1. LaPt3Ge (#63): DFT-r2SCAN ε2^inter(0.5 eV) 53, ε2^inter(0.75 eV) 42, ε2^inter(1 eV) 33, ε2^inter(1.25 eV) 34, ε2^inter(1.5 eV) 23, ε2^inter(2 eV) 17